Calculated properties

HSE06 predicts that a (010)-oriented monoclinic Hg2Zn2STe3 surface (Cm) (10.8 Å thick) has an E_vac − E_CBM of 4.05 eV. r2SCAN+D3(BJ)-ATM gives an ultrathin sheet of ScPS4 an E_vac − E_CBM of 4.52 eV. r2SCAN+D3(BJ)-ATM predicts that a (010)-oriented orthorhombic Ag2Se surface (Pnma) (9.6 Å thick) has an E_vac − E_CBM of 4.41 eV. PBEsol gives a neutral missing Sn atom in a sheet of Sn3S4Se2 (simulation box of 36 atoms) (remark: doubtful) an E_vac − E_CBM of 5.13 eV. r²SCAN gives a (100)-oriented tetragonal Na2LiPSe4 surface (I-4) (3.6 Å thick) an E_vac − E_CBM of 3.28 eV. HSE06 gives a (100)-oriented orthorhombic Mg2Cd3S4Se surface (Imm2) (8.2 Å thick) an E_vac − E_CBM of 3.67 eV. HSE06 predicts that a slab model of the (100) surface of Rb2MgHF3 (~10 Å thick ({100} of the parent tetragonal lattice), outermost Rb replaced by Tl) has an E_vac − E_CBM of 2.36 eV. HSE06 gives a neutral missing Sc atom in a sheet of ScSeCl (simulation box of 36 atoms) (remark: doubtful) an E_vac − E_CBM of 6.28 eV. rVV10 gives an ultrathin sheet of rhombohedral TiP2S6 (R3) (2L) an E_vac − E_CBM of 5.20 eV. r²SCAN gives Cr substituting for Mn in a sheet of CaMnCl4 (substituted fraction x = 1/6) an E_vac − E_CBM of 4.42 eV. r²SCAN gives the (100) surface of Pb3CdS4 (Imm2) (6.1 Å film) an E_vac − E_CBM of 4.33 eV. EV93 predicts that an ultrathin sheet of monoclinic WMo4S5Se5 (Cm) (layer count 1) (remark: doubtful) has an E_vac − E_CBM of 3.64 eV. r²SCAN predicts that a slab model of the (010) surface of YAlO3 (around 11 Å in thickness, indices relative to the ordered structure's axes, outermost O exchanged for S) has an E_vac − E_CBM of 4.23 eV. HISS gives a (11-20) film of RbRuF6 (about 8 Å thick) an E_vac − E_CBM of 6.22 eV. PBEsol predicts that a (110)-oriented orthorhombic Ba2MgBi2 surface (Cmc21) (9.6 Å thick) has an E_vac − E_CBM of 2.29 eV. PBEsol gives a (010)-oriented monoclinic K2PbSeTe surface (P21/m) (13.5 Å thick) an E_vac − E_CBM of 2.71 eV. HSE06 predicts that a (001)-oriented orthorhombic LaAuS2 surface (Pmma) (17.3 Å thick) has an E_vac − E_CBM of 3.76 eV. LDA gives a (100)-oriented monoclinic In5GaP6 surface (C2) (6.2 Å thick) an E_vac − E_CBM of 4.62 eV. r²SCAN gives a (001)-oriented orthorhombic HfTi2GeO8 surface (Immm) (9.8 Å thick) an E_vac − E_CBM of 5.51 eV. PBEsol+D3(BJ) predicts that a (010) slab of imiterite (Ag2HgS2) (3.9 Å thick) has an E_vac − E_CBM of 3.74 eV. HSE06 predicts that a (001)-oriented cubic LiPF6 surface (Fm-3m) (14.6 Å thick) has an E_vac − E_CBM of 1.38 eV. r2SCAN+rVV10 gives a (110)-oriented tetragonal Mg2CdN2 surface (I4/mmm) (4.4 Å thick) an E_vac − E_CBM of 3.49 eV. rVV10 gives an ultrathin sheet of monoclinic Hf2PtSe4Te2 (Cm) (layer count 1) (remark: doubtful) an E_vac − E_CBM of 4.73 eV. HLE16 predicts that the (100) surface of BaSrMgAs2 (Cmc21) (6.8 Å film) has an E_vac − E_CBM of 2.85 eV. optPBE-vdW predicts that the (100) surface of Fr4RbBr5 (Immm) (10.2 Å film) has an E_vac − E_CBM of 2.20 eV. HSE06+D3(BJ) gives an ultrathin sheet of orthorhombic LiZnCl3 (Cmc21) (3L) an E_vac − E_CBM of 2.68 eV. r2SCAN+rVV10 gives the (001) surface of SrMoO4 (P21/c) (3.5 Å film) an E_vac − E_CBM of 2.65 eV. LDA predicts that a (100)-oriented tetragonal HgZn2SSe2 surface (I-4m2) (8.0 Å thick) has an E_vac − E_CBM of 4.66 eV. r²SCAN predicts that an ultrathin sheet of hexagonal SnZnTe2 (P63mc) (2L) (remark: doubtful) has an E_vac − E_CBM of 5.56 eV. PBEsol predicts that an ultrathin sheet of Bi5SbS3Te6 (remark: doubtful) has an E_vac − E_CBM of 4.49 eV. HISS predicts that a (11-20)-oriented trigonal BaVAsO6 surface (P312) (7.5 Å thick) has an E_vac − E_CBM of 4.79 eV. WC predicts that a (100)-oriented tetragonal RbLi2F3 surface (I4/mmm) (3.9 Å thick) has an E_vac − E_CBM of 1.07 eV.